Calculated properties

Task: estimate the r2SCAN meta-GGA result for the Pd-Au-Zn compound PdAuZn (I4mm, no. 107) (remark: metallic, and in good metals electrons carry most of the heat).
Answer: Wiedemann–Franz electronic thermal conductivity at 300 K 120 W/m-K, Pugh ratio (K/G) 5.48, longitudinal sound velocity v_L 3.77 km s⁻¹, transverse sound velocity 1.44 km s⁻¹, average elastic wave velocity v_m 1.64 km s⁻¹, characteristic Debye temperature Θ 197 K and amorphous limit of the lattice thermal conductivity 0.60 W/m-K